Simulation summary

## Th-Pd-In compound ThPdIn (P-62m)
r2SCAN results
theoretical band gap: 0.00 eV

## Dy-Au-Zn compound Dy2AuZn16 (R3m)
r2SCAN results
bulk modulus B0: 99 GPa

## Rh3Zn2Si (rhodium zinc silicide) (Cmmm)
r2SCAN results
mass per unit volume: 9.96 g/cm^3
decomposition energy (negative if stable): -17 meV atom⁻¹
cohesive energy of the solid: 4.66 eV/atom
N(EF): 0.22 per eV per atom

## Ca3VN3 (Cmcm)
DD-r²SCANH results
Eg^dir − Eg (DD-r2SCANH): 0.00 eV

## Sc4ZrO (scandium zirconium oxide) (C2/c), (11-3) facet
r²SCAN+rVV10 results
surface energy: 1.61 J/m2

## La12Ni6O25 (C222)
r2SCAN results
remark: the magnetic order is undecided
highest magnetic moment on any atom: 1.43 μ_B
magnetic polarization J: 0.07 T
spin polarization ratio at the Fermi energy (absolute value): 28 %
FM stabilisation energy against the most favourable competing order: -1 meV per magnetic atom

## Rb2Ca2(SO4)3 langbeinite
DD-r²SCANH with spin-orbit coupling results
Eg^dir − Eg (DD-r2SCANH): 0.00 eV

## Pt3V(SO4)4 (P-1)
r2SCAN results
mass per unit volume: 4.86 g/cm^3
decomposition energy (negative if stable): 132 meV atom⁻¹
cohesive energy of the solid: 4.38 eV/atom